We ran optB88-vdW//rev-vdW-DF2 on an adlayer of atomic F on Si-terminated NiSi2(111) (1.15 nm² cell) (remark: not checked against measurements) and found that its average formation energy per adsorbed species at 0.9 per square nanometre, relative to F<sub>2</sub> in the gas phase is -4.29 eV, its average formation energy per adsorbed species at 2.6 per square nanometre, relative to F<sub>2</sub> in the gas phase is -4.28 eV, its average formation energy per adsorbed species at 5.2 per square nanometre, relative to F<sub>2</sub> in the gas phase is -4.16 eV and its average formation energy per adsorbed species at 7.8 per square nanometre, relative to F<sub>2</sub> in the gas phase is -4.07 eV.